Simulation summary

CoIr2PtSr4 (space group Pm, No. 6) was studied in TM (remark: doubtful: it includes the strain energy of another functional's geometry), where its excess enthalpy over a mechanical mixture of R3m Sr2IrPt and R3m Sr2IrCo equals -0.241 meV per atom.